BiSbSeTe2 (C2/m, No. 12), C2/m order with 67% unlike pairs
functional: DFT-LDA
remark: doubtful: it includes the strain energy of another functional's geometry
energy per atom referenced to the C2/m-ordered phase with 56% unlike pairs: 0.735 meV/atom